{"compound": "Ta4CrGe2Si", "space_group": "I4/mcm", "method": "PBE", "mean atomic volume [Å³ per atom]": 16}